| Compound | Space group | System | Theory | Electron affinity χ [eV] |
|---|---|---|---|---|
| Eu4OBr6(10-10) surface | P63mc | Br termination above 2 Br, from the bulk band edges | r²SCAN+rVV10 | 2.17 |
| La3NbO7 | Cmcm | (001) surface, ending in 2 O over LaNb, from the bulk band edges | DFT-HSE06 | 2.38 |
| lithium tantalate (LiTaO3) | Pnma | (010) surface, half a layer of Li termination above O, from the bulk band edges | DFT-r2SCAN | 2.37 |
| Ba2CaF6(001) surface | Immm | Ba termination above 2 F, from the bulk band edges | DFT-HSE06 | -1.23 |